| compound | system | theory | remark | segregation energy at the most stable site, relative to the most stable site in bulk W (negative = bound) [eV] |
|---|---|---|---|---|
| N-decorated Σ19 (116)/[1-10] STGB in BCC W | 1.62 solutes per nm² of boundary | r²SCAN | this method missed its lab check | -2.78 |